Computed values

Na4Sn2Sb2IBr in R3m, (0001) surface / r2SCAN+rVV10 (remark: may be polar) / surface energy: 0.73 J/m2